First-principles data

Within r²SCAN, Zr substituting for Ti (site 2 of 3) in Ti3WAl2C2 (P3m1) (1 in 12) is found to have a ΔE_sub of 0.48 eV.